DFT results

According to HSE06, a tin–tin defect pair (Sn_Si–Sn_Si) in alpha-quartz SiO2 (charge -1, spin 1/2, about C1 symmetry, nucleus: Si with 4 O at 1.59 to 1.62 Å, 4.89 Å from the atom with the most spin) (remark: a lower, rearranged state exists; the isotropic part lacks core polarization) has a ²⁹Si isotropic hf coupling (Axx + Ayy + Azz)/3 of -22.4 MHz and an anisotropic ²⁹Si hyperfine constant b (A∥ = a + 2b) of -1.40 MHz.